First-principles data

Pd2MgCu3 (P4/mmm, No. 123)
functional: HSE06
lowest ω_opt(Γ) (< 0 if imaginary): 90.97 cm^-1